Within r2SCAN meta-GGA, the (312̄) surface of calcium lanthanum nitride Ca₂La₃N₄ [C2/m] is found to have an E_vac − E_F of 2.3 eV.
LuCu₁₆B₁₅S₃₂ [P4̄] was studied in B3LYP, where its computed VBM–CBM gap equals 3.5 eV.
Within r2SCAN meta-GGA, Na₂TeO₄ [Pbcn] is found to have a hole self-trapping energy of 1.20 eV and a self-trapped hole level depth of 2.83 eV.
the calcium zinc arsenide CaZn₂As₂ [P3̄m1] was studied in r²SCAN+rVV10, where its elastic shear modulus equals 42 GPa and its Young's modulus E equals 104 GPa.
Within HSE06 hybrid DFT, the strontium tin nitride SrSnN₂ [R3̄m] is found to have a computed minimum direct energy gap of 2.22 eV and a computed energy gap including spin-orbit interaction of 2.22 eV.
Within r2SCAN meta-GGA, Cu₈Pt₃IrTe₇I₈ [Cm] is found to have a K_0 of 21 GPa.
Na7Be8MnSiO4(AsO4)7 [I-4] was studied in r2SCAN meta-GGA, where its ΔH_f equals -2.1 eV/atom.
Within r2SCAN meta-GGA, the manganese gallium sulfide Mn₂Ga₂S₅ [P3̄m1] is found to have a mass per unit volume of 3.73 g/cm3 and a cohesive energy of the solid of 3.93 eV/atom. Experiment gives it a density of 3.73 g/cm³ (trigonal).
Within r²SCAN+rVV10, intermetallic K₂Pd [Fm3̄m] is found to have a volume of 38 Å^3/atom.
the magnesium nickel germanide MgNi₂Ge₂ [I4/mmm] was studied in r2SCAN meta-GGA, where its ΔH_f equals -0.2 eV/atom.
Within r2SCAN meta-GGA, the nickel niobium oxide Ni₃Nb₇O₂₀ [Cm] is found to have a mass per unit volume of 5.59 g/cm3, a cohesive energy of the solid of 6.41 eV/atom and an electronic DOS g(E_F) of 0.084 per eV per atom.
Within HSEsol, GaVO4 [Cmcm] is found to have a net spin moment of 0.0 μB per atom.